Calculated properties

1. tetragonal Ba1 Na2 O4 Pt1 in I-4m2, tetragonal: OFR2 enthalpy of formation -1.51 eV atom⁻¹
2. hexagonal Be1 Cs1 P1 in P-6m2, hexagonal: DFT-r2SCAN atomic volume 24.4 Å^3/atom
3. CaMgSn2O6 in R3: DFT (LDA) (remark: doubtful: it includes the strain energy of another functional's geometry) energy relative to the composition-weighted average of CaSnO3 and MgSnO3 in their R-3 forms 12.57 meV per atom
4. Zn3SSe2 in P31m: DFT-r2SCAN calculated bandgap energy 2.08 eV
5. orthorhombic Al2 Ga1 Sb3 in Cmc21, orthorhombic: r2SCAN+D3(BJ)-ATM calculated E_g^dir 0.992 eV
6. rhombohedral Cl6 Pb2 Sn1 in R-3m, rhombohedral: DFT (LDA) (remark: without LO-TO splitting) maximum zone-center phonon frequency (no LO-TO splitting) 207 cm^-1
7. tetragonal In2 Mg1 Se4 in I-42m, tetragonal, biaxial ε_∥ = -0.8%, (110) plane: r2SCAN+D3(BJ) calculated bandgap energy 1.53 eV
8. hexagonal As1 Bi1 Li6 in P-6m2, hexagonal: PET-OMat-S (machine-learned potential) Hill shear modulus 23.85 GPa, Young's modulus (Voigt–Reuss–Hill average) 56.02 GPa, single-crystal elastic constant C11 69.90 GPa, single-crystal elastic constant C12 18.23 GPa, single-crystal elastic constant C13 0.16 GPa, single-crystal elastic constant C33 81.56 GPa
9. tetragonal ordered Zn0.2Cd0.8S0.8Te0.2 in I-4, tetragonal: mBEEF CBM effective mass 0.16 m_0
10. rhombohedral ordered Hg0.5Zn0.5S0.5Se0.5 in R3m, rhombohedral, biaxial ε_∥ = -0.5%, (0001) plane: DFT-PBEsol energy difference ΔE with respect to the unstrained lattice 0.363 meV per atom, mean in-plane stress σ_∥ (positive = tensile) -0.491 GPa
11. alpha-Hf, biaxial ε_∥ = -0.5%, (10-10) plane: DFT-HSE06 N(E) within ~0.2 eV of E_F 0.496 states/eV per atom, mean magnitude of the group velocity on the Fermi surface 5.514 10⁵ m/s, energy difference ΔE with respect to the unstrained lattice 0.739 meV per atom, mean in-plane stress σ_∥ (positive = tensile) -1.008 GPa
12. orthorhombic O5 Sb2 Si1 in Cmc21, orthorhombic: DFT-PBEsol density ρ 5.442 g/cm3, ⟨d_NN⟩ 1.830 Å, a-axis length 15.33 Å, unit-cell parameter b 5.265 Å, c-axis lattice parameter 5.316 Å, average of the 6 shortest interatomic distances from the Sb site 2.321 Å
13. orthorhombic Li1 Se1 in Immm, orthorhombic: DFT-r2SCAN N(E) within ~0.2 eV of E_F 0.266 states/eV per atom, mean magnitude of the group velocity on the Fermi surface 8.478 10⁵ m/s
14. cubic Au1 Pt7 in Fm-3m, cubic: PET-OMat-S (machine-learned potential) frequency of the lowest Γ-point optical mode (negative values denote imaginary frequencies) 74.05 cm^-1
15. monoclinic Cl1 Po1 in C2/m, monoclinic: HLE17 (remark: doubtful) m_h* (harmonic average over directions) 1.542 m_0
16. tetragonal Ca1 In1 Zn2 in P4/mmm, tetragonal: PET-OMAD-S (machine-learned potential) single-crystal elastic constant C44 31.86 GPa, ν (Hill average) 0.276, longitudinal wave velocity of the polycrystalline aggregate 3.699 km/s, shear sound speed (polycrystalline) 2.058 km/s, Debye temperature (elastic) 248.0 K